fluorinated monoclinic HfO<sub>2</sub>(-111) surface (18.3 F/nm²), surface F atom (bonded to 2 Hf; 3.1 Å below the adsorbate-free surface's top heavy atom) beside intact adsorbed TaCl5, at a coverage of 0.76/nm² by HSE06 ΔSCF on r2SCAN+rVV10 geometries (remark: its lab check passed, but had no case like this; the surface is metastable, as it has a lower form; partly dissociated, with a bond stretched by over 18%; a bond of the surface opens) → E<sub>B</sub>(F 1s) (adsorbate-free surface E<sub>vac</sub> = 0, calibrated to one experimental line) 693.44 eV